Computed values

Y₃Fe₂Al₃O₁₂ garnet; r²SCAN+U; net magnetization 0.0 μB per atom
NaFe₁₁O₁₆ in Cm, No. 8; r²SCAN+U; calculated band gap 0.8 eV
OsAlSi in P2₁3, No. 198; GGA-PBE; D_calc 8.42 g/cc; E_hull (compound itself excluded from the hull) 304 meV/atom; E_coh per atom 5.65 eV per atom; electronic density of states at the Fermi level N(EF) 0.46 per eV per atom
Ta₅NbS₄ in Aem2, No. 39; r²SCAN+rVV10; net magnetization 0.0 μB per atom
CeRe₂SiC in Cmcm, No. 63; r²SCAN; ΔEf -0.5 eV per atom
Rb₂KIrO₆ in I4/m, No. 87; r²SCAN; net magnetization 0.0 μB per atom
Th2NbO5 in I4/m; r²SCAN; cell volume per atom 14 A^3/atom
MgFeO3 in R3; r²SCAN; net magnetization 0.2 μB per atom
FeAl3O6 in Pm; r²SCAN; D_calc 3.71 g/cc; E_hull (compound itself excluded from the hull) 112 meV/atom; E_coh per atom 6.04 eV per atom
RbLiBe2H6 in C2; r²SCAN; net magnetization 0.0 μB per atom
CaZrN₂ in R-3m, No. 166; Slack's formula on r²SCAN's elastic constants; phonon thermal conductivity at room temperature (Slack model) 93.8 W/(m·K)
Th₂SeS₃ in Pmc2₁, No. 26; rev-vdW-DF2; D_calc 7.73 g/cc
ScCuSn in R3m, No. 160; GGA-PBE; ΔEf -0.5 eV per atom
Ba2CeSnO6 in C2/m; r²SCAN; D_calc 6.67 g/cc; E_coh per atom 5.81 eV per atom
Ag2Se in P6222; HSE; calculated band gap 0.0 eV; vs expt.: Ag2Se (P212121): band gap = 0.08 eV (293 K)
VFeSb₂ in P-3m1, No. 164; r²SCAN; largest atom-resolved magnetic moment 2.55 μB; μ_0M_s 0.00 T; abs((N_↑ − N_↓)/(N_↑ + N_↓)) at EF 0.0 %; energy of the lowest non-ferromagnetic order relative to the ferromagnetic state -58 meV per magnetic atom
KNi₄O₈ in P2/m, No. 10; r²SCAN+U; cell volume per atom 14 A^3/atom
Heusler Mn2VAl in Fm-3m; GGA-PBEsol; elastic shear modulus 110 GPa; Young's modulus 280 GPa
U₃As₄ in R-3m, No. 166; GGA-PBE; cell volume per atom 26 A^3/atom
Mn₂CrI₇ in R-3m, No. 166; r²SCAN+rVV10; largest atom-resolved magnetic moment 4.47 μB; μ_0M_s 0.42 T; abs((N_↑ − N_↓)/(N_↑ + N_↓)) at EF 85 %; energy of the lowest non-ferromagnetic order relative to the ferromagnetic state 24.4 meV per magnetic atom
Ba₂ReTcO₆ in Fm-3m, No. 225; r²SCAN; cell volume per atom 13 A^3/atom
MnClF in Pmn2₁, No. 31; r²SCAN+U; calculated band gap 4.0 eV
NaLaMgTeO6 in P21/m; r²SCAN; net magnetization 0.0 μB per atom
Ba₂RhNbO₆ in Cmcm, No. 63; r²SCAN; net magnetization 0.0 μB per atom
CaYbHf₂O₆ in P2₁/m, No. 11; HSE; calculated band gap 2.3 eV
Ba₂FeSbO₆ in Fm-3m, No. 225; r²SCAN+U; D_calc 6.82 g/cc
GeVO₄ in I4₁md, No. 109; r²SCAN+U; D_calc 5.43 g/cc; E_hull (compound itself excluded from the hull) -4 meV/atom
SrMoO₄ in I222, No. 23; r²SCAN; ΔEf -2.7 eV per atom; vs expt.: SrMoO4 (I41/a): formation enthalpy = -1561.1 kJ/mol (298 K)
Sr₂CoTi₂O₇ in Cmcm, No. 63; r²SCAN+U; largest atom-resolved magnetic moment 0.94 μB; μ_0M_s 0.00 T; energy of the lowest non-ferromagnetic order relative to the ferromagnetic state -4.3 meV per magnetic atom
Li₈Bi₂O₇ in C2/m, No. 12; r²SCAN; D_calc 4.83 g/cc; E_coh per atom 3.92 eV per atom
Heusler Co2NbAl in Fm-3m; r²SCAN+rVV10; cell volume per atom 13 A^3/atom
TlSr₂MnO₅ in Ima2, No. 46; r²SCAN+U; D_calc 6.83 g/cc; E_hull (compound itself excluded from the hull) 31 meV/atom